Simulation summary

1. reaction Ru(dmbd)(CO)3* → Ru(CO)3* + dmbd* on Al-terminated RuAl(100) precovered with 16.1 H per nm², 1.61 nm² cell, dmbd: 2,3-dimethylbutadiene: harmonic transition-state theory on r2SCAN+rVV10//rev-vdW-DF2 (remark: the same calculation in rev-vdW-DF2 missed its lab check on clean surfaces' barriers; DFT didn't follow the whole path; may be too fast, as any rise to the separated fragments isn't counted) base-10 logarithm of the forward reaction rate constant in s⁻¹ at 200 °C 8.9, base-10 logarithm of the forward reaction rate constant in s⁻¹ at 300 °C 9.6, base-10 logarithm of the forward reaction rate constant in s⁻¹ at 400 °C 10.0, log10 γ (reaction probability per gas-phase collision with the surface, no blocking by the layer, 300 °C) 0.0
2. Hf(NH2)3F + NH3 → Hf(NH2)4 + HF (gas-phase protonolysis): collision-limit rate theory on PBE0-D3(BJ)//ωB97X-D3(BJ) (remark: the same calculation in ωB97M-V missed its lab check on rates; no saddle was found, and the real rate may be far lower) common logarithm of an upper bound on the second-order rate coefficient in cm³ molecule⁻¹ s⁻¹ at 100 °C in the infinite-pressure limit -26.2, common logarithm of an upper bound on the second-order rate coefficient in cm³ molecule⁻¹ s⁻¹ at 200 °C in the infinite-pressure limit -22.6, common logarithm of an upper bound on the second-order rate coefficient in cm³ molecule⁻¹ s⁻¹ at 300 °C in the infinite-pressure limit -20.2, common logarithm of an upper bound on the second-order rate coefficient in cm³ molecule⁻¹ s⁻¹ at 400 °C in the infinite-pressure limit -18.5
3. •N=Si2 center near the Si3N4 interface with polar Al0.25Ga0.75N surfaces, 2.4 Å into the amorphous Si3N4 from interface 2, the N face, (000-1), of Al0.25Ga0.75N against Si3N4, total charge 0, reaction: N-H + H′2 → N-H′ + HH′: RPBE (remark: one path at one site in one model; an end point may not be fully relaxed; more than one step, with one saddle converged; not checked against measurements) forward activation energy 1.15 eV
4. O_i near the a-Al2O3/a-InGaZnO4 interface, 4.1 Å into the amorphous InGaZnO4 from interface 2, bonded to 1 Ga + 1 O + 1 Zn at charge 0, bonded to 1 Al + 2 In + 1 Zn at charge -2: DFT-HSE06 (remark: one site in one model; its depth differs with its charge) total spin magnetization in charge state -1 1 μB, shortest bond distance from the O atom, to a neighbouring Al, charge state -1 1.861 Å, q_IAO(O), charge state -1 -0.59 e, maximum on-site spin moment from Hirshfeld partitioning, on O, charge state -1 0.66 μB
5. amorphous In-Ga mixed oxide with a molar In-to-Ga ratio of 3:1, O atom (bonded to 3 In and 1 Ga; 3.44 Å from the defect) at an O vacancy (charge +2; the missing O was bonded to 3 In and 1 Ga; nearest metals In at 2.1 Å, Ga at 2.4 Å, In at 2.5 Å, In at 2.7 Å and Ga at 3.3 Å): DFT-r2SCAN (remark: not checked against measurements; a learned potential made the glass; without the cell's charged background, about 0.2 eV higher per unit of positive charge; with the core hole its sign may differ) initial-state O 1s core-level binding energy shift relative to the O average in the defect-free film 0.31 eV, initial-state O 1s core-level shift (CLS) from the same atom's binding energy in the pristine structure 0.17 eV
6. wurtzite AlN [P63mc], interstitial O, net spin 1 μB at charge -1 and 0 μB at charge -2, in a metastable form at charge -1: DD-r2SCAN (remark: one charge is never the lowest (negative U); such values missed their lab check) relaxation energy in charge state -1, from the equilibrium geometry of charge state -2 1.06 eV, Huang–Rhys factor on the q = -1 potential energy surface, starting from the q = -2 structure 21, ħΩ (charge -1, -1/-2 configuration coordinate) 44 meV, relaxation energy in charge state -2, from the equilibrium geometry of charge state -1 1.74 eV, Huang–Rhys factor on the q = -2 potential energy surface, starting from the q = -1 structure 35, ħΩ (charge -2, -1/-2 configuration coordinate) 47 meV
7. magnesium monoxide (MgO), nearest-neighbor Ga_Mg–Ti_Mg pair, charge 0, spin 1/2, about C2v symmetry, nucleus: O with 1 Ga at 2.08 Å and 5 Mg at 2.12 to 2.15 Å, 4.35 Å from the atom with the most spin, mean of 2 alike: r2SCAN on HSE06 geometries (remark: this charge is never the stable one; in a test radical the isotropic part was over 25% off the all-electron value) isotropic hyperfine parameter a for ¹⁷O 16.3 MHz, anisotropic ¹⁷O hyperfine coupling constant b (A∥ = a + 2b) 1.71 MHz
8. rhombohedral YOF [R-3m], Ca on Y's site: r2SCAN with HSE06 band edges (remark: a further charge may be stable; this method missed its lab check) highest stable charge q 2 e, lowest thermodynamically stable charge state -1 e
9. O_i near the a-Al2O3/bixbyite In2O3(001) interface, 0.4 Å deep in the a-Al2O3 layer measured from interface 2, with bonds to 2 Al and 1 In when charged +2, and to 4 Al when charged -2: TASK (remark: one site in one model; the defect moves or rebonds away from this site; its depth differs with its charge; the same calculation in HSE06 missed its lab check) effective correlation energy U (negative for negative-U behavior), charge state 0 1.55 eV, effective correlation energy U (negative for negative-U behavior), charge state -1 -0.05 eV
10. rutile tin(IV) oxide [P42/mnm], Ga_Sn defect, total magnetic moment 1 μB for q = 0 and 0 μB for q = -1: DFT-r2SCAN mass-weighted displacement ΔQ between charge states 0 and -1 0.54 amu^½ Å, largest atomic displacement between the 0 and -1 charge states 0.01 Å
11. first transition state in the aqueous cleavage of the Sn-O bond of Sn(OH)3-OGa(OH)2(H2O) (a cluster model of an oxide of In, Ga, Zn or Sn, such as IGZO or ITO) by oxalic acid, 3 further explicit waters, etchant at 1 mol/L, a path on which the metal first binds the new group; at this point: Sn-O forms: ωB97M-V/SMD//B3LYP-D4 WBI(Sn–O, forming) 0.06
12. the gas-phase dissociation C2F5CH2OH → CF3CFCH2OH + F, parent molecule: 2,2,3,3,3-pentafluoro-1-propanol: CCSD(T)//ωB97X-D3(BJ) (remark: not checked against measurements) bond cleavage energy at 0 K 5.07 eV
13. gallium monophosphide (GaP), Si_P defect, charge 0, spin 1/2, about Cs symmetry, nucleus: P with 4 Ga at 2.36 to 2.39 Å, 3.82 Å from the atom with the most spin, mean of 2 alike: PBEsol on HSE06 geometries (remark: probably depends on the cell's size; sensitive to the k-mesh) spin-up minus spin-down electron count in the atom's Voronoi cell 0.039 electrons
14. the aqueous cleavage of the Si-O bond of SiF3-OTi(OH)3 (a cluster model of a silicate of Ti) by water, 3 further explicit waters, in pure water, an alternative to the lowest path found, associative path: PBE0-D3(BJ)/SMD//B3LYP-D4 (remark: this method missed its lab check; the metal has fewer neighbors than in many solids, so may react far more easily than its film; the metal may hold too few waters; forms with a further bridge, which can be much lower, were left out) Gibbs energy of activation at 25 °C taken as the largest increase from the reactants or any preceding minimum 57.9 kJ/mol
15. HfO2 (amorphous, 6.7 surface OH per nm²), surface O atom (bonded to 2 Hf, and to S of the adsorbate; accepting an H bond from O; 2.1 Å below the adsorbate-free surface's top heavy atom) beside adsorbed atomic S, surface concentration Γ = 0.84 nm⁻²: r2SCAN ΔSCF on r2SCAN+rVV10 geometries (remark: its lab check passed, but had no case like this; one small patch, and a learned potential made the glass; a bond of the surface opens) O 1s BE (vs. E_vac of the adsorbate-free surface, one-point calibration to experiment) 536.07 eV, O 1s binding energy shift relative to the substrate peak 1.72 eV, O 1s XPS shift due to initial-state effects, measured from the substrate's own peak 1.51 eV, final-state term of ΔE_B(O 1s) relative to the substrate peak 0.21 eV
16. V_O near the Al2O3/InAs(001) interface (In-terminated InAs), 0.4 Å into the amorphous Al2O3 from interface 1, the upper cation-terminated (001) face of InAs against Al2O3, total charge 0, reaction: the O vacancy + H2 → 2 H on its cations: RPBE (remark: one path at one site in one model; the H2 is bound to the site; an end point may not be fully relaxed; may include a change elsewhere in the stack; the path dips below its start; the reactants have a lower arrangement; not checked against measurements) initial-state energy relative to the isolated neutral site and gas-phase H2 0.92 eV
17. amorphous Ga-Zn mixed oxide with a molar Ga-to-Zn ratio of 1:5, O atom (bonded to 1 Ga and 2 Zn; 3.60 Å from the defect) at interstitial H (charge -1; as H on metal; nearest metals Zn at 1.7 Å, Zn at 1.7 Å, Zn at 2.2 Å, Zn at 2.8 Å and Zn at 3.4 Å): HSE06 on r2SCAN geometries (remark: such values missed their lab check; a learned potential made the glass; usually not the lowest form at this charge) ¹⁷O quadrupole coupling C_Q (eQV_zz/h) -4.84 MHz
18. gallium mononitride (GaN), nearest-neighbor Ca_Ga–S_N pair, charge 0, C3v symmetry, local vibrational mode: the 2nd highest of 2, mainly a stretch of Ga-S, degenerate, in a phonon gap: PBEsol at r2SCAN's lattice (remark: its lab check passed, but had no case like this) harm. freq. 399 cm⁻¹
19. amorphous In-Ga mixed oxide with a molar In-to-Ga ratio of 1:5, Ga atom (bonded to 5 O; 3.63 Å from the defect) at an O vacancy holding two H (charge 0; as two H on metals; the missing O was bonded to 3 Ga; nearest metals Ga at 1.9 Å, Ga at 2.0 Å, Ga at 2.1 Å, Ga at 3.7 Å and Ga at 3.9 Å): DFT-r2SCAN (remark: such values missed their lab check; a learned potential made the glass) ⁷¹Ga quadrupolar coupling constant C_Q 12.5 MHz, EFG tensor asymmetry 0.47
20. hafnium zirconate (HfZrO4) [Pc], nearest-neighbor C_O–Ta_Hf pair, ordered phase of the alloy, minimum-energy defect configuration at each q: DD-r2SCAN (remark: not checked against measurements) lowest diagonal component of the elastic dipole tensor in its principal axes, for charge state +3 and a Fermi level at the valence band edge (positive if it swells the crystal) -0.6 eV, median eigenvalue of P_ij for q = +3 and E_F = E_v (positive = lattice expansion) 7.2 eV, largest eigenvalue of the defect force-dipole tensor at charge +3, with the Fermi level at the valence band edge (positive when the defect expands the lattice) 10.1 eV
21. a-In–Ga–Zn–O with cation ratio In:Ga:Zn = 1:4:1, O atom (bonded to 3 Ga; 3.55 Å from the defect) at an O vacancy holding one H (charge +1; as H on metal; the missing O was bonded to 2 Ga and 1 Zn; nearest metals Ga at 1.7 Å, Ga at 2.2 Å, Zn at 2.7 Å, Ga at 2.9 Å and Ga at 3.5 Å): DFT-r2SCAN (remark: not checked against measurements; a learned potential made the glass; without the cell's charged background, about 0.2 eV higher per unit of positive charge; with the core hole its sign may differ) initial-state O 1s core-level binding energy shift relative to the O average in the defect-free film 0.09 eV, initial-state O 1s core-level shift (CLS) from the same atom's binding energy in the pristine structure 0.20 eV
22. antipolar orthorhombic (Pbca) HfO2 with Mg on 3.12% of the cation sites and Mo on 3.12% of the cation sites, stress-free, one quasi-random Hf30MgMoO64 cell: DFT (LDA) (remark: not checked against measurements) theoretical band gap E_g (counting any defect levels) 1.87 eV
23. a-In–Ga–Zn–O with cation ratio In:Ga:Zn = 2:1:3, O atom (bonded to 3 In; to 3 In and 1 Zn without the defect; 2.60 Å from the defect) at an O vacancy (charge +2; the missing O was bonded to 3 In and 1 Ga; nearest metals In at 2.2 Å, In at 2.3 Å, In at 2.5 Å, Ga at 2.6 Å and Ga at 3.1 Å): HSE06 on r2SCAN geometries (remark: such values missed their lab check; a learned potential made the glass) ¹⁷O quadrupole coupling C_Q (eQV_zz/h) 4.98 MHz
24. bare β-Ga2O3 (010) surface, Ge atom (in GeH3; bonded to 3 H, and to O of the surface) of reacted GeH4 (split into GeH3 (on O) and H (on Ga)), surface concentration Γ = 0.73 nm⁻²: PBEsol ΔSCF on r2SCAN+rVV10 geometries (remark: not checked against measurements; the surface is metastable, as it has a lower form; a 3p hole stands in for the 3d one; other products may be lower) Ge 3d5/2 CLS relative to Ge coordinated to 4 H in an isolated GeH4 molecule 0.03 eV